At the r2SCAN+rVV10 level, a gain peak (mostly the antisymmetric deformation of CH3 bonded to Si; the higher in wavenumber of 2 such) in the infrared difference spectrum (after less before, reacting groups only, field normal to the surface, 20 cm-1 line width) of the step O-H* + SiMe3(NMe2) → O-SiMe3* + HNMe2 on 4H-SiC(0001), with one OH on each top Si atom (1.0 nm² cell) (remark: not checked against measurements; an idealized termination; the product may have lower forms) shows a height-matched single-line IR intensity gained per simulation cell of 4.1 km/mol.
At the rev-vdW-DF2 level, the reaction SiC* → C* + Si* on Al-terminated θ-CuAl2(001) (remark: the saddle has no imaginary mode on a rigid slab) shows a length of the breaking C-Si bond in the transition state of 2.55 Å, a Q$_{ads}$^TS (Bader, net) of -3.40 e and a zero-point energy contribution to the forward activation barrier of -0.03 eV.
At the HSE06 on r2SCAN geometries level, an O atom (bonded to 1 In and 2 Ga; 3.16 Å from the defect) at an O vacancy holding one H (charge -1; as H on metal; the missing O was bonded to 2 In and 1 Ga; nearest metals Ga at 1.5 Å, In at 2.0 Å, In at 2.4 Å, Ga at 3.0 Å and Ga at 3.4 Å) in amorphous In-Ga oxide (In:Ga = 1:2) (remark: such values missed their lab check; a learned potential made the glass; metals trap two of the electrons, and in HSE06 such forms are almost never as stable as charge +1) shows a nuclear quadrupole coupling constant C_Q of ¹⁷O of 6.45 MHz.
According to r2SCAN-D4//ωB97X-D3(BJ), gaseous GaHF2 (name: difluorohydridogallium) (remark: not checked against measurements) has an adiabatic IP (cation undergoes rearrangement) of 10.10 eV, an adiabatic electron affinity of 1.10 eV and a vertical photodetachment energy of the anion of 2.23 eV.
At the HSE06-D3(BJ)//r2SCAN+rVV10 level, the reaction Zn(HCOO)* + F* → Zn vacancy + ZnF(HCOO)(g) at a top Zn atom (originally bonded to 5 F) on (110) ZnF$_2$ (simulation cell with a 1.65 nm² cross-section parallel to the surface) (remark: not checked against measurements) shows a ΔE$_{des}$ of the etch product of 3.95 eV.
According to HSE06 hybrid DFT, a C atom occupying an O lattice site in magnesium oxide (MgO) (charge 0, spin 1, about D3d symmetry, nucleus: C with 6 Mg at 2.18 Å, part of the defect and with the most spin) has a principal ¹³C hyperfine coupling constant of smallest magnitude of 42.8 MHz, an intermediate-magnitude principal value of the ¹³C hyperfine tensor of 42.8 MHz, a largest-magnitude principal component of the carbon-13 HFC tensor of -58.2 MHz and a core-polarization correction to the ¹³C Fermi-contact hyperfine coupling of -76.0 MHz.
According to r2SCAN with semicore states, a Ga atom (bonded to 4 O at 1.82 to 1.90 Å) in amorphous phase of InGaZnO$_4$ (3 K/ps quench) (pristine, quenched model 3) (remark: such values missed their lab check; a learned potential made the glass) has a gallium-71 quadrupolar coupling C_Q of 20.4 MHz.
At the r2SCAN meta-GGA level, an Y interstitial in Si (minimum-energy configuration at every charge state) shows an algebraically smallest eigenvalue of P$_{ij}$, the elastic dipole tensor, in the +2 charge state with E$_F$ at the valence-band edge (positive if the crystal expands) of 15.2 eV, an intermediate principal component of the defect elastic dipole in charge state +2, Fermi energy at the valence-band maximum, positive for a defect that expands the host of 16.1 eV and a largest principal value of the elastic dipole tensor in charge state +2 with the Fermi level at the VBM (positive for lattice expansion) of 16.1 eV.